Simulation summary

With RPBE at r2SCAN's lattice, we obtain for sodium on the zinc site paired with a hydrogen interstitial in cubic zinc sulfide (charge 0, C3v symmetry, local vibrational mode: the 3rd highest of 8, 2-fold degenerate) a vibrational wavenumber in the harmonic approximation using a cell with 64 sites and a single k point of 383 1/cm.

Calculations on a gain peak (mostly the Si-H stretch of SiH bonded to Ge and two Si) in the infrared difference spectrum (after less before, reacting groups only, field normal to the surface, 20 cm-1 line width) of the step SiH2Cl* → SiH* + HCl(g) (at two bonded surface atoms (Ge-SiH2Cl and Ge-H)) on Si(110) slab with H atoms on the remaining surface sites (supercell cross-section 1.3 nm²) with r2SCAN+rVV10 (remark: the product may have lower forms) yield a harmonic vibrational wavenumber ν̃ of 2148 1/cm.

With r2SCAN+rVV10, we obtain for the band of the C-H stretch of CH3 bonded to N (the 3rd highest in wavenumber of 3 such; 2 modes per cell) at the reacting site after the step N-H* + Hf(NEtMe)4 → N-Hf(NEtMe)3* + HNEtMe on AlN(101̄0) slab with a single H adsorbed on every top-layer N and a single NH₂ on every top-layer Al (supercell cross-section 0.9 nm²) (remark: noisy force constants; the product may have lower forms) a harmonic vibrational frequency (intensity-weighted average) of 2879 1/cm, an anharmonicity-corrected wavenumber (Morse model) of 2750 1/cm and a vibrational wavenumber in the harmonic approximation with hydrogen exchanged for deuterium of 2082 1/cm.

Calculations on gaseous WS3 (name: tungsten trisulfide) with ωB97X-D3(BJ) yield a harmonic vibrational frequency of mode 1 of 6 (ascending order) of 157 1/cm, a harmonic vibrational frequency of mode 2 of 6 (ascending order) of 190 1/cm, a harmonic vibrational frequency of mode 3 of 6 (ascending order) of 190 1/cm, a harmonic vibrational frequency of mode 4 of 6 (ascending order) of 564 1/cm, a harmonic vibrational frequency of mode 5 of 6 (ascending order) of 564 1/cm and a harmonic vibrational frequency of mode 6 of 6 (ascending order) of 584 1/cm.

With r²SCAN, we obtain for B on Si's site next to P on Si's site in α-quartz SiO2 in P3221 (charge 0, C1 symmetry, local vibrational mode: the 5th highest of 6, in a phonon gap) (remark: its lab check passed, but had no case like this) an ω_harm of 947 1/cm and a mode wavenumber in the harmonic approximation (defect B as B-10 rather than B-11) of 956 1/cm.

Calculations on magnesium on the hafnium site paired with silicon on the hafnium site in monoclinic hafnium oxide (charge -2, C1 symmetry, local vibrational mode: the 2nd highest of 2, mainly a stretch of O-Si) with RPBE at r2SCAN's lattice (remark: its lab check passed, but had no case like this; may lie within the host's longitudinal optical band) yield an ω_harm of 832 1/cm.

Calculations on B on Si's site next to a vacancy of N in beta-Si3N4 in P63/m (charge +2, Cs symmetry, local vibrational mode: the only one, mainly a stretch of N-B) with r²SCAN (remark: may lie within the host's longitudinal optical band) yield an ω_harm of 1172 1/cm, a mode wavenumber in the harmonic approximation (defect B as B-10 rather than B-11) of 1201 1/cm and a harmonic LVM frequency for ¹⁵N instead of ¹⁴N at one nitrogen located 1.47 Å from the defect boron of 1164 1/cm.

With r2SCAN+rVV10, we obtain for the band of the bend of SiH bonded to three C (6 modes per cell) at the reacting site after the step Si-H* + SiMe3(NMe2) → Si-SiMe3* + HNMe2 on 4H-SiC(0001) slab with one H adsorbed on every first-layer Si atom (supercell cross-section 1.0 nm²) (remark: the product may have lower forms; less sure, as it couples to atoms that were held) a harmonic vibrational frequency (intensity-weighted average) of 791 1/cm and a vibrational wavenumber in the harmonic approximation with hydrogen exchanged for deuterium of 594 1/cm.